Calculated properties

Within r²SCAN+rVV10, the (10-10) surface of Na2(NH3)2B12H12 (P-3m1) (ending in H over H and NaN, from the bulk band edges) is found to have a VBM depth below vacuum of 6.93 eV.